Calculated properties

Compound; Space group; System; Method; Remark; Result
tetragonal Zn4NiCuGa2; No. 123; -; PET-OMat-S (machine-learned potential); -; formation energy -0.03 eV atom⁻¹
Ca6VSO7; F-43m; -; DFT-r2SCAN; -; "spin polarisation of the electronic states near the Fermi level 100 %; largest single-site spin moment (m_max) 0.938 μB"
triclinic C10H10FeN4O10; No. 2; 1.5 GPa; rVV10; -; largest single-site spin moment (m_max) 3.484 μB
trigonal ordered W0.5Mo0.5Si2C3; No. 156; -; DFT-PBEsol; -; formation energy 0.12 eV atom⁻¹
LaAgInGa2; Imm2; -; PET-OMat-S (machine-learned potential); -; compression modulus 65 GPa
tetragonal TiCrAl6; No. 123; -; LDA+SOC; -; total magnetic moment per atom 0.13 Bohr magnetons per atom
tetragonal HfCo4Ge6; No. 121; -; MACE-MPA-0 (machine-learned potential); -; "elastic constant C44 63.52 GPa; Voigt-Reuss-Hill Poisson ratio ν_VRH 0.313; longitudinal wave velocity of the polycrystalline aggregate 5.141 km/s; transverse elastic wave velocity in the polycrystal 2.683 km/s; Debye characteristic temperature from elastic data 363.9 K"
monoclinic PtPdGeSi; No. 6; -1% [001] uniaxial strain; DFT-PBEsol; -; V/N 15.3 Å³/atom
WTi2S2Se4; P3m1; -1% biaxial strain in the (0001) plane; r²SCAN+D3(BJ); -; "a-axis lattice constant 3.321 Å; unit cell dimension c 19.61 Å; ρ 5.847 g cm⁻³; mean nearest-neighbour distance 2.496 Å; min. W–1NN distance 2.442 Å; distance from W to its farthest first-shell neighbor 2.442 Å"
orthorhombic ordered W0.25Mo0.75S0.5Te1.5; No. 44; (010) biaxial strain, ε = +1%; r²SCAN+rVV10; -; "harmonic average of the effective mass of holes over crystal directions 1.222 mₑ; strain energy per atom 2.472 meV atom⁻¹; average in-plane stress (tensile positive) 1.715 GPa"
rhombohedral KBiSSe; No. 160; R3m site ordering, fraction of unlike pairs = 50%; r²SCAN-L; doubtful: it includes the strain energy of another functional's geometry; formation energy -0.91 eV atom⁻¹
cubic NbRuCoAl; No. 216; -; DFT-PBEsol; -; "DOS near E_F (about ±0.2 eV) 0.559 states/eV per atom; ⟨v_F⟩ 2.880 10⁵ m/s; spin polarisation of the electronic states near the Fermi level 66.96 %; modulus of rigidity (Hill average) 84.00 GPa; E_Hill 224.1 GPa; elastic constant C11 296.3 GPa"